Computed values

## KMoCl6 (space group C2/c)
r2SCAN+U+rVV10 results
energy separation to the next valence band of the same spin: 0.36 eV

## Rb2USe2Br2 (space group I4/mmm)
r2SCAN+rVV10 results
energy separation to the next valence band of the same spin: 0.11 eV

## YBr (space group R-3m)
r2SCAN+rVV10 results
energy separation to the next valence band of the same spin: 1.92 eV

## WBr2Cl2 (space group C2/m)
r2SCAN+U+rVV10 results
energy separation to the next valence band of the same spin: 0.11 eV

## Tl3NpSb3Se8 (space group R-3m)
r2SCAN+rVV10 results
energy separation to the next valence band of the same spin: 0.39 eV

## RuBrF3 (space group Cmmm)
r2SCAN+rVV10 results
energy separation to the next valence band of the same spin: 0.04 eV

## La3YbCu2O8 (space group P4mm)
r²SCAN results
energy separation to the next valence band of the same spin: 0.06 eV

## KGdMgTe3 (space group Cmcm)
r2SCAN+rVV10 results
energy separation to the next valence band of the same spin: 0.00 eV

## mullite-type Bi2Fe4O9
r2SCAN+U results
energy separation to the next valence band of the same spin: 0.07 eV

## Cu2FeInSe4 (space group I-42m)
r²SCAN results
energy separation to the next valence band of the same spin: 0.09 eV

## ScCrO3 (space group P2_13)
r2SCAN+U results
energy separation to the next valence band of the same spin: 0.00 eV

## Li2TcO3 (space group C2/c)
r²SCAN results
energy separation to the next valence band of the same spin: 0.00 eV

## TlSr2PuBr8 (space group P2/m)
r2SCAN+rVV10 results
energy separation to the next valence band of the same spin: 0.13 eV
energy distance to the opposite-spin VBM: 0.65 eV

## SrCrOsO6 (space group P312)
r²SCAN results
energy separation to the next valence band of the same spin: 0.11 eV

## Ag2OsCl6 (space group R-3)
r2SCAN+rVV10 results
energy separation to the next valence band of the same spin: 0.32 eV

## RbKRhF6 (space group P3m1)
r²SCAN results
energy separation to the next valence band of the same spin: 0.00 eV